DFT results

Compound & Space group & Method & Reflectance at a wavelength of 450 nm [%] & Reflectance at a wavelength of 550 nm [%] & Reflectance at a wavelength of 633 nm [%] & Reflectance at a wavelength of 650 nm [%] \\
\hline
Hf3NiPt2GaAl2 & Amm2 & r²SCAN & 51 & 53 & 56 & 55 \\
TaPd2Cu2 & C2/m & r²SCAN & 51 & 54 & 55 & 56 \\
ThCd2 & P6/mmm & r²SCAN & 63 & 75 & 70 & 69 \\
Mg6RhBi2 & Immm & r2SCAN+rVV10 & 52 & 47 & 37 & 35 \\
In3Te2Se & I4/mmm & r2SCAN+rVV10 & 55 & 36 & 21 & 18 \\
Sc2MgS & R-3m & r²SCAN & 54 & 52 & 51 & 51 \\
MnPdGe & P-62m & r²SCAN & 48 & 50 & 54 & 55 \\
Mg3AgZn & Pmmn & r²SCAN & 80 & 81 & 79 & 79 \\
La2CuGa3 & Fmmm & r²SCAN & 45 & 44 & 43 & 43 \\
LaCuPb & P63/mmc & r²SCAN & 42 & 45 & 45 & 47 \\
La2IrIn & Cmcm & r²SCAN & 40 & 42 & 47 & 48 \\
Ni2ZrGa & P63/mmc & r²SCAN & 51 & 46 & 40 & 41 \\